{"compound": "MnFePt2Ni12", "space_group": "P4/mmm", "system": "Ni_Pt× (site 2 of 2), 32-atom supercell, referenced to the pure elements", "method": "DFT (r2SCAN)", "remark": "doubtful: it includes the strain energy of another functional's geometry", "ΔE_f [eV]": 0.13}
{"compound": "CsK2AsO4 (1 0 0) surface", "space_group": "I-42m", "system": "film 12.7 angstroms in thickness", "method": "r2SCAN+D3(BJ)", "specific surface energy [J m⁻²]": 0.48}